{"compound": "Pd3SnPo", "space_group": "#187", "method": "r2SCAN, for the best-conducting or the mean polarisation", "lowest plasmon energy (best-conducting or mean polarization) [eV]": 12.33}
{"compound": "Ca2C6Te", "space_group": "#164", "system": "wavelength: 633, thickness: 10", "method": "PBE, for the best-conducting or the mean polarisation", "lowest plasmon energy (best-conducting or mean polarization) [eV]": 2.26}
{"compound": "intermetallic Sc4Pt3", "space_group": "#123", "method": "r2SCAN, for the best-conducting or the mean polarisation", "lowest plasmon energy (best-conducting or mean polarization) [eV]": 11.91}
{"compound": "lithium palladium germanide Li2PdGe", "space_group": "#216", "method": "r2SCAN, for the best-conducting or the mean polarisation", "remark": "above a zero of ε1 at 2.91 eV that is too damped to count", "lowest plasmon energy (best-conducting or mean polarization) [eV]": 14.27}
{"compound": "CaPdCd2", "space_group": "Pnma", "method": "r2SCAN, for the best-conducting or the mean polarisation", "lowest plasmon energy (best-conducting or mean polarization) [eV]": 8.43}
{"compound": "intermetallic CaSn3", "space_group": "#221", "system": "wavelength: 633, thickness: 10", "method": "PBE, for the best-conducting or the mean polarisation", "lowest plasmon energy (best-conducting or mean polarization) [eV]": 12.89}
{"compound": "intermetallic LiSn", "space_group": "#221", "system": "wavelength: 800, thickness: 10", "method": "PBEsol, for the best-conducting or the mean polarisation", "lowest plasmon energy (best-conducting or mean polarization) [eV]": 13.28}
{"compound": "hafnium silicide Hf3Si2", "space_group": "#127", "method": "r2SCAN, for the best-conducting or the mean polarisation", "remark": "above a zero of ε1 at 1.18 eV that is too damped to count", "lowest plasmon energy (best-conducting or mean polarization) [eV]": 18.75}
{"compound": "thorium aluminum carbide ThAl2C2", "space_group": "#194", "method": "r2SCAN, for the best-conducting or the mean polarisation", "lowest plasmon energy (best-conducting or mean polarization) [eV]": 0.72}
{"compound": "K2Cu2PTe", "space_group": "#59", "method": "r2SCAN+rVV10, for the best-conducting or the mean polarisation", "lowest plasmon energy (best-conducting or mean polarization) [eV]": 1.82}
{"compound": "strontium copper germanide SrCu2Ge", "space_group": "#166", "system": "wavelength: 633, thickness: 10", "method": "PBEsol, for the best-conducting or the mean polarisation", "lowest plasmon energy (best-conducting or mean polarization) [eV]": 11.76}
{"compound": "yttrium tin selenide Y2SnSe", "space_group": "#166", "method": "r2SCAN, for the best-conducting or the mean polarisation", "lowest plasmon energy (best-conducting or mean polarization) [eV]": 14.93}